Calculated properties

Compound  Space group  System  Functional  r²SCAN adhesion energy per unit area on silver (001) [J/m^2]  Ratio of work of adhesion to work of cohesion for the interface with Ag(001) (DFT-r2SCAN)
strontium zinc oxide (SrZnO2)  Pnma, orthorhombic  partner: Ag(001), face: (0 1 1)  r2SCAN meta-GGA  0.98  0.49